{"compound": "TiSiS2", "space_group": "Pmm2", "system": "uniaxial strain ε = +1.5% along [100]", "method": "TPSS", "remark": "doubtful: it includes the strain energy of another functional's geometry", "energy relative to the unstrained cell [meV/atom]": -0.793}